Calculations on ZrTa2Fe3 in P4/mmm (+1.2% biaxial strain in the (001) plane) with PBEsol+DMFT yield a largest lasting moment of a d shell in the paramagnet of 0.689 μB, a largest instantaneous moment of a d shell of 1.809 μB and a mass enhancement of the quasiparticles of 1.887.
Calculations on ZrTiPd2Si2 in P-4m2 (P-4m2 order with 100% unlike pairs) with PBEsol+DMFT yield a largest lasting moment of a d shell in the paramagnet of 0.029 μB and a largest instantaneous moment of a d shell of 1.600 μB.
With PBEsol+DMFT, we obtain for NbAg2 in Immm a largest lasting moment of a d shell in the paramagnet of 0.195 μB, a largest instantaneous moment of a d shell of 1.813 μB and a mass enhancement of the quasiparticles of 1.170.
Calculations on NbFe<sub>3</sub> in Pm-3m, No. 221 with PBEsol+DMFT yield a largest lasting moment of a d shell in the paramagnet of 0.766 μB, a largest instantaneous moment of a d shell of 1.913 μB and a mass enhancement of the quasiparticles of 2.091.
Calculations on PtNi<sub>3</sub>S<sub>6</sub> in R3, No. 146 with PBEsol+DMFT yield a largest lasting moment of a d shell in the paramagnet of 0.205 μB, a largest instantaneous moment of a d shell of 1.070 μB and a mass enhancement of the quasiparticles of 1.269.
Calculations on CuV<sub>3</sub>O<sub>8</sub> in C2/m, No. 12 (+1% biaxial strain in the (010) plane) with PBEsol+DMFT yield a largest lasting moment of a d shell in the paramagnet of 0.955 μB and a largest instantaneous moment of a d shell of 1.570 μB.
Calculations on NiCo<sub>6</sub>Ge in P-6m2, No. 187 (+1.5% biaxial strain in the (0001) plane) with PBEsol+DMFT yield a largest lasting moment of a d shell in the paramagnet of 0.712 μB, a largest instantaneous moment of a d shell of 1.575 μB and a mass enhancement of the quasiparticles of 2.128.
Calculations on ScPdNS in P4/mmm, No. 123 (on the lattice of ScNiNS) with PBEsol+DMFT yield a largest lasting moment of a d shell in the paramagnet of 0.050 μB, a largest instantaneous moment of a d shell of 0.902 μB and a mass enhancement of the quasiparticles of 1.067.
Calculations on SrTiNiAs2 in I-4m2 with PBEsol+DMFT yield a largest lasting moment of a d shell in the paramagnet of 0.074 μB, a largest instantaneous moment of a d shell of 1.615 μB and a mass enhancement of the quasiparticles of 1.321.
Calculations on MgScRhPt in F-43m, No. 216 with PBEsol+DMFT yield a largest lasting moment of a d shell in the paramagnet of 0.067 μB, a largest instantaneous moment of a d shell of 1.097 μB and a mass enhancement of the quasiparticles of 1.058.
Calculations on layered perovskite Sr<sub>2</sub>RuO<sub>4</sub> (at 10 GPa) with PBEsol+DMFT yield a largest lasting moment of a d shell in the paramagnet of 0.677 μB, a largest instantaneous moment of a d shell of 1.679 μB and a mass enhancement of the quasiparticles of 1.737.
Calculations on PbMn<sub>2</sub>Cl<sub>6</sub> in P-31m, No. 162 (+2% uniaxial strain along [0001], other dimensions held) with PBEsol+DMFT yield a largest lasting moment of a d shell in the paramagnet of 4.853 μB and a largest instantaneous moment of a d shell of 4.868 μB.
Calculations on Hf2CoIr2NiAl2 in P-4m2 with PBEsol+DMFT yield a largest lasting moment of a d shell in the paramagnet of 0.728 μB, a largest instantaneous moment of a d shell of 1.528 μB and a mass enhancement of the quasiparticles of 1.837.
With PBEsol+DMFT, we obtain for MnNi3S4 in P-43m a largest lasting moment of a d shell in the paramagnet of 0.096 μB, a largest instantaneous moment of a d shell of 1.978 μB and a mass enhancement of the quasiparticles of 1.330.
With PBEsol+DMFT, we obtain for MnCo<sub>4</sub>Al<sub>5</sub> in P4/mmm, No. 123 (+1.5% uniaxial strain along [100]) a largest lasting moment of a d shell in the paramagnet of 1.996 μB and a largest instantaneous moment of a d shell of 2.592 μB.
With PBEsol+DMFT, we obtain for FeCo2Ir2ZnGa2 in P-4m2 a largest lasting moment of a d shell in the paramagnet of 2.712 μB and a largest instantaneous moment of a d shell of 2.891 μB.
Calculations on MoBO4 in I-4, no. 82 (cell parameters taken from CrBO4) with PBEsol+DMFT yield a largest lasting moment of a d shell in the paramagnet of 0.870 μB and a largest instantaneous moment of a d shell of 1.656 μB.
With PBEsol+DMFT, we obtain for TiTa<sub>2</sub>W<sub>5</sub> in Pm, No. 6 a largest lasting moment of a d shell in the paramagnet of 0.140 μB, a largest instantaneous moment of a d shell of 1.588 μB and a mass enhancement of the quasiparticles of 1.035.
Calculations on Fe<sub>4</sub>MnRuPt<sub>4</sub>Ni<sub>2</sub> in P4mm, No. 99 with PBEsol+DMFT yield a largest lasting moment of a d shell in the paramagnet of 3.510 μB and a largest instantaneous moment of a d shell of 3.677 μB.
Calculations on NiPSiO in Pmc21 with PBEsol+DMFT yield a largest lasting moment of a d shell in the paramagnet of 0.302 μB, a largest instantaneous moment of a d shell of 0.981 μB and a mass enhancement of the quasiparticles of 1.946.
With PBEsol+DMFT, we obtain for Ag<sub>3</sub>VSe<sub>4</sub> in P-43m, No. 215 a largest lasting moment of a d shell in the paramagnet of 0.049 μB and a largest instantaneous moment of a d shell of 1.776 μB.
Calculations on DyFe3B2 in P6/mmm (+6.75% shear strain between [11-20] and [0001]) with PBEsol+DMFT yield a largest lasting moment of a d shell in the paramagnet of 0.588 μB, a largest instantaneous moment of a d shell of 1.792 μB and a mass enhancement of the quasiparticles of 1.770.
Calculations on ZnCoAl<sub>4</sub>O<sub>8</sub> in F-43m, No. 216 with PBEsol+DMFT yield a largest lasting moment of a d shell in the paramagnet of 2.867 μB and a largest instantaneous moment of a d shell of 2.890 μB.
With PBEsol+DMFT, we obtain for 1T-NbSe<sub>2</sub> a largest lasting moment of a d shell in the paramagnet of 0.156 μB, a largest instantaneous moment of a d shell of 1.708 μB and a mass enhancement of the quasiparticles of 1.121.
With PBEsol+DMFT, we obtain for L21 Co<sub>2</sub>MnGa (-1.6% uniaxial strain along [110]) a largest lasting moment of a d shell in the paramagnet of 3.207 μB and a largest instantaneous moment of a d shell of 3.436 μB.
With PBEsol+DMFT, we obtain for Pd<sub>6</sub>In<sub>2</sub>SnSb in P-6m2, No. 187 (on the lattice of Ni6In2SnSb) a largest lasting moment of a d shell in the paramagnet of 0.022 μB, a largest instantaneous moment of a d shell of 0.679 μB and a mass enhancement of the quasiparticles of 1.010.
With PBEsol+DMFT, we obtain for MgZr<sub>4</sub>Co<sub>5</sub> in P4/mmm, No. 123 a largest lasting moment of a d shell in the paramagnet of 0.522 μB, a largest instantaneous moment of a d shell of 1.495 μB and a mass enhancement of the quasiparticles of 1.647.
With PBEsol+DMFT, we obtain for NiCo<sub>2</sub>Pd in P3m1, No. 156 a largest lasting moment of a d shell in the paramagnet of 1.092 μB, a largest instantaneous moment of a d shell of 1.726 μB and a mass enhancement of the quasiparticles of 2.458.
Calculations on TiB2 in P6/mmm (on the lattice of InB2) with PBEsol+DMFT yield a largest lasting moment of a d shell in the paramagnet of 0.041 μB, a largest instantaneous moment of a d shell of 1.575 μB and a mass enhancement of the quasiparticles of 1.177.
Calculations on LaNbP<sub>2</sub> in R-3m, No. 166 with PBEsol+DMFT yield a largest lasting moment of a d shell in the paramagnet of 0.112 μB, a largest instantaneous moment of a d shell of 1.745 μB and a mass enhancement of the quasiparticles of 1.104.
Calculations on HfNb2N in P4/nmm with PBEsol+DMFT yield a largest lasting moment of a d shell in the paramagnet of 0.167 μB, a largest instantaneous moment of a d shell of 1.736 μB and a mass enhancement of the quasiparticles of 1.105.
With PBEsol+DMFT, we obtain for Ti<sub>4</sub>CoCu in P4/mmm, No. 123 (+1% biaxial strain in the (110) plane, other dimensions held) a largest lasting moment of a d shell in the paramagnet of 0.324 μB, a largest instantaneous moment of a d shell of 1.676 μB and a mass enhancement of the quasiparticles of 1.341.